Calculated properties

## amorphous In-Ga-Zn oxide (In:Ga:Zn = 1:1:2), O atom (bonded to 2 In and 1 Ga; 3.75 Å from the defect) at an O vacancy holding one H (charge -1; as H on metal; the missing O was bonded to 2 In and 2 Zn; nearest metals In at 1.7 Å, Zn at 1.9 Å, Zn at 2.0 Å, Zn at 2.6 Å and Zn at 3.3 Å)
r2SCAN results
remark: not checked against measurements; a learned potential made the glass; it may ionize in a larger cell; metals trap two of the electrons, and in HSE06 such forms are almost never as stable as charge +1; includes a lasting rearrangement of the glass; without the cell's charged background, about 0.2 eV higher per unit of positive charge; with the core hole its sign may differ
initial-state O 1s core-level shift (CLS) from the mean O binding energy in the defect-free film: -0.31 eV
initial-state chemical shift of the O 1s XPS binding energy from the same atom's defect-free value: -0.05 eV

## AlN(0001), with NH2 on three in four of the top Al atoms and NH3 on the rest, etch step *Al + *NH2 + HF(g) + NH3(g) → *Al-F + NH3(g) + NH3(g) (HF turning NH2 into NH3, with NH3 as the proton's relay), 1.00 nm² cell
rev-vdW-DF2//r2SCAN+rVV10 results
remark: not checked against measurements; the polar slab has an unscreened field
pre-reaction coadsorption energy of the two molecules (negative values indicate binding): -1.07 eV
energy of the separated products relative to the separated reactants: -1.66 eV
final-state energy relative to the separated reactants (products still adsorbed): 0.37 eV

## wurtzite Al₀.₆₇Sc₀.₃₃N with Zn on 8.33% of the cation sites and O on 8.33% of the anion sites, zero external stress, random alloy modelled by one Al₂₈Sc₁₆Zn₄N₄₄O₄ SQS
r2SCAN+rVV10 results
remark: not checked against measurements
lattice constant a: 3.284 Å
c: 4.945 Å

## CC(O)CHCO* on Rh(211)
rev-vdW-DF2 results
d(C_ads–Rh_surf), shortest: 1.94 Å
d(O_ads–Rh_surf), shortest: 2.15 Å
length of the longest C-C bond within the adsorbed species: 1.45 Å
longest C-O bond length in the adsorbate: 1.32 Å
r(C–H) within the adsorbate: 1.09 Å

## gas-phase reaction Ta(NEt2)5 + HF → TaF(NEt2)4 + HNEt2
ωB97M(2)//PBE0-D3(BJ) results
remark: not checked against measurements; the barrier from the reactants' complex may be much higher
HTS − ΣH(separated reactants) at 298 K, one step: 0.7 kJ mol⁻¹

## bare Ru(0001) slab, bis(ethylcyclopentadienyl)ruthenium adsorbed on a full inhibitor layer of N,N-dimethylaniline (bound by PhNMe2 → C8H10N* + ½ H2; 1.9 per nm²), 1.57 nm² surface unit cell, gas-phase pressure of 10 Pa
transition-state theory on r2SCAN+rVV10 results
remark: not checked against measurements; with estimated vibrations
log10(θ) at adsorption-desorption equilibrium for the intact molecule, 250 °C, reactions ignored: -6.6

## splitting of surface-bound SiH₂F₂ into surface-bound SiH₂F and one fluorine adatom on the silicon/titanium-terminated (131) face of C54 TiSi₂ (a-axis shortest, c-axis longest)
rev-vdW-DF2 results
transition-state Si–F bond length for the bond being broken: 2.27 Å
rigid-slab imaginary frequency at the first-order saddle point, given as a positive number: 142 cm-1
net Bader charge of the adsorbate at the transition state: -0.95 e
zero-point vibrational energy correction to the forward reaction barrier: -0.04 eV

## bare wurtzite ZnO(10-10), ordered monolayer of the phosphonic acid C4H11O3P (R-PO(OH)2 → RPO3H* + H*, R = butyl, H* on a surface anion)
BEEF-vdW on rev-vdW-DF2 geometries results
remark: not checked against measurements; a small difference, which magnifies errors; at one density or more, protons moved, so the layer isn't quite the equation's product
energy change per molecule added on taking the packing density from 2.39 to 2.98 per nm² (negative if energy is released): -3.3 eV

## amorphous SiO2 with 4.1 OH per nm², bis(ethylbenzene)molybdenum adsorbed, 1.45 nm² cell, gas at 10 Pa
transition-state theory on r2SCAN+rVV10 results
remark: not checked against measurements; one patch of a glass that a learned potential made; the slab has a lower form
log10(θ) at adsorption-desorption equilibrium for the intact molecule, 250 °C, reactions ignored: -3.7

## P21/c HfO₂ with 12.5% of the cations replaced by B, charge-balanced by O vacancies at 3.12% site concentration, zero external stress, random alloy modelled by one Hf₂₈B₄O₆₂ SQS
PBEsol results
⟨ε^S⟩, static relative permittivity: 16.2
smallest principal static relative permittivity, strain-clamped: 14.1
intermediate principal low-frequency dielectric constant at constant strain, ionic plus electronic: 16.5
highest principal component of the static clamped-strain permittivity: 17.8

## free pair of neutral palladium and tellurium atoms, lowest electronic state found, unrestricted calculation
scalar-relativistic r2SCAN results
number of excess majority-spin electrons at a distance of 0.9 Å: 0.00
number of excess majority-spin electrons at a distance of 1 Å: 0.00
number of excess majority-spin electrons at a distance of 1.1 Å: 0.00
number of excess majority-spin electrons at a distance of 1.2 Å: 0.00
number of excess majority-spin electrons at a distance of 1.3 Å: 2
number of excess majority-spin electrons at a distance of 1.4 Å: 2

## Ru₂Si in Pnma, Cl-for-Ru substitution, Ru 4c site with nearest-neighbor Si at 2.45 Å
r2SCAN + defect scattering theory results
remark: not checked against measurements
direction-averaged residual resistivity per atomic percent in the dilute limit: 45.4 μΩ cm per at.%
dilute-limit defect resistivity per at.% for current along a: 58.6 μΩ cm per at.%
dilute-limit defect resistivity per at.% for current along b: 29.3 μΩ cm per at.%
specific residual resistivity along the c axis (dilute limit): 48.5 μΩ cm per at.%

## B in place of one N atom 2.4 Å below the N-terminated ε-TaN(10-11) surface
rev-vdW-DF2 results
remark: this method missed its lab check on pure metals
substitution energy (B taken from gaseous BH3 minus 3/2 H2, N returned to gaseous NH3 minus 3/2 H2): 0.61 eV
ΔE_seg (this site minus the equivalent site at 4.8 Å depth): -0.39 eV

## intermediate of the gas-phase ligand exchange CoCp(CO)2 + AlH3 → CoH(CO)2 + AlH2Cp, spin singlet, original and newly formed bonds coexisting
ωB97X-D3(BJ) results
entropy relative to the separated reactants at 298 K and 1 bar: -147.8 J/(mol K)
bond length d_Co–Al of the additional bond between the two reacting species: 2.58 Å
Mayer bond order of the additional Co–Al bond between the two reactants: 0.30
Hirshfeld charge of the first reactant fragment: 0.09 e

## gaseous bis(hexafluoroacetylacetonato)palladium (Pd(hfac)2), Pd atom (bonded to 4 O), isolated molecule
r2SCAN ΔSCF on r2SCAN+rVV10 geometries results
remark: its lab check passed, but lacked some of these elements; its calibration, in a metal, may not carry over; functionals disagree widely; less sure for a transition metal in a compound
vacuum-referenced Pd 3d5/2 core-level binding energy calibrated against one experimental peak: 345.05 eV

## Si_ad on Os/Si-terminated OsSi(110) (CsCl prototype), bulk-terminated surface
r2SCAN + transition-state theory with r2SCAN vibrations results
remark: this method missed its lab check on pure metals' adatoms; this ideal face wouldn't be stable in equilibrium; uses lower magnetic states in which it wasn't relaxed
log10[Dd (cm²/s)] across [001] at T = 300 °C: -6.4